rev-vdW-DF2 gives inward diffusion of N at the Mo(111) surface (the most weakly bound atom of an adsorbed layer of 5.8 N atoms/nm² (3 per cell), with the others left on the surface, from its most stable site up to 2.15 Å deep to that 2.15 to 4.3 Å deep) (remark: not checked against measurements) an overall electronic energy barrier (w/o ZPVE) of 1.56 eV, a ZPE-corrected barrier minus uncorrected barrier of -0.02 eV and a ν0(300 °C) of 7.6e+12 s⁻¹. r2SCAN meta-GGA gives I:CdS in the wurtzite (P6₃mc) structure at [I] = 5.5×10²⁰ cm⁻³, i.e. 2.78% of the S sites (periodically arranged neutral dopants, cell fixed to the undoped r2SCAN+rVV10 one) (remark: not checked against measurements) a mean stress-free linear lattice strain of 0.512 %, a relative change in lattice parameter c on relaxing the cell of 0.664 %, an eigenstrain perpendicular to the c axis of 0.437 %, a (Δa/a)/N_dopant of 9.24 Å³ and a computed bandgap variation arising from impurity-induced lattice strain alone of -0.042 eV. r2SCAN molecular dynamics gives one impact of a neutral 25 eV Ne atom on rearranged form of bare β-Si3N4(0001) (incident along the normal, on a line that passes 1.78 Å from N 0.8 Å below the top and 0.46 Å from Si 1.9 Å below the top, slab at 0 K) (remark: one trajectory, not a mean) a largest depth attained by Ne along the inward normal from the uppermost host atom (negative above it) of 1.04 Å, a distance of closest approach between the projectile and any N atom of 1.70 Å, a distance of closest approach between the projectile and any Si atom of 1.23 Å, a maximum Si recoil energy in the slab of 6.03 eV and a maximum N recoil energy in the slab of 3.78 eV. ωB97X-D3(BJ) gives the gas-phase insertion MoCp2Cl2 + SiH2 → Mo(SiH2Cl)Cp2Cl an entropy of reaction at 298 K and 1 bar of -185.0 J/(mol K) and a ΔZPVE from reactants to products of 19.9 kJ/mol. HSE06 on r2SCAN geometries gives an O atom (neighbours Zn at 2.04 Å (which has 4 O), In at 2.19 Å (5 O), In at 2.22 Å (5 O), Zn at 2.27 Å (4 O); 3.88 Å from the defect) at interstitial H (charge -1; as H on metal; nearest metals In at 1.9 Å, In at 2.0 Å, In at 3.0 Å, Zn at 3.5 Å and Zn at 3.6 Å) in amorphous InGaZnO_x (In/Ga/Zn molar ratio 2/1/3) (remark: such values missed their lab check; a learned potential made the glass; usually not the lowest form at this charge; includes a lasting rearrangement of the glass) a ¹⁷O NMR quadrupolar coupling parameter C_Q of 3.14 MHz and a ηQ of 0.70. r2SCAN+rVV10 gives the reaction Al-N + NH3 → Al-NH2 + H-N of one molecule with one Al-N bond in Al₃O₃N (amorphous) (at one 1.88 Å bond picked for a low transition state and for a low product, with the attacked Al bonded to 4 O and 1 N, and the leaving N to 4 Al at angles of 89°, 109° and 110° to the bond) (remark: barely checked against measurements; a learned potential made the glass; other bonds change too; probably about 0.2 eV too low, to judge by coupled cluster on molecules; the search is unsure in glasses with a metal; the attacked bond doesn't fully break) a reaction barrier measured from the free molecule and the empty glass of 1.25 eV. r2SCAN-D4/SMD//B3LYP-D4 with no outer waters predicts that the aqueous conversion of [La(SO4)(OH)(H2O)6] (distorted dodecahedral, singlet, ligand bound by 1 sulfuryl O) to [La(SO4)(OH)(H2O)3] (octahedral, singlet, ligand bound by 2 sulfuryl O) (balanced by liquid water; ligand, in any protonation state: sulfate) (remark: not checked against measurements) has a ΔG° at 25 °C of 5.4 kJ/mol. rev-vdW-DF2 gives the band of the wag of CH2 bonded to C and Ru (2 modes per cell) at the reacting site after the step Ru(dmbd)(CO)3 → Ru(dmbd)(CO)2* + CO* (dmbd = 2,3-dimethylbutadiene) on clean Al(111) (supercell cross-section 1.1 nm²) (remark: such values missed their lab check in r2SCAN+rVV10; the product may have lower forms) a mean harmonic wavenumber weighted by IR intensity of 934 1/cm. scalar-relativistic MP2 predicts that the Re + Os system (two neutral atoms in free space) (spin-polarized (unrestricted), lowest state found) (remark: unlike r2SCAN's) has a 2M_S at R = 1.6 Å of 1. r2SCAN ΔSCF on r2SCAN+rVV10 geometries gives a C atom (bonded to H and 2 C; one of 3 alike) of intact adsorbed pyridine on hydroxylated α-Al2O3(0001), with 5.1 terminal OH and 5.1 bridging OH per nm² (coverage 0.73 per nm²) (remark: a bond of the surface opens) a C 1s core-level binding energy (CLBE, from the surface's pre-adsorption vacuum level, aligned to one measured peak) of 291.41 eV. HSE06 hybrid DFT gives a Zn–S defect pair (Zn_Ga–S_O) in beta-gallium oxide (space group C2/m, monoclinic) (charge 0, spin 1/2, on the Ga site with 4 O at a mean 1.84 Å and the O site with 3 Ga at a mean 1.91 Å, about Cs symmetry, nucleus: Zn with 3 O at 1.87 to 1.89 Å and 1 S at 2.31 Å, part of the defect, 2.31 Å from the atom with the most spin) (remark: this charge is never the stable one; the isotropic part lacks core polarization) a smallest-magnitude principal value of the ⁶⁷Zn hyperfine tensor of -10.3 MHz, an intermediate-magnitude principal value of the ⁶⁷Zn hyperfine tensor of -17.9 MHz and a largest-magnitude principal value of the ⁶⁷Zn hyperfine tensor of -20.0 MHz. HSE06-D3(BJ)//r2SCAN+rVV10 gives the reaction OH* + NH3 → NH2* + H2O (surface group's replacement) on α-cristobalite SiO₂(101) surface with 4.9 single silanol groups/nm² (slab area 1.63 nm² per cell) a post-reaction slab LUMO (vs. vacuum, any volatile product removed) of -1.30 eV.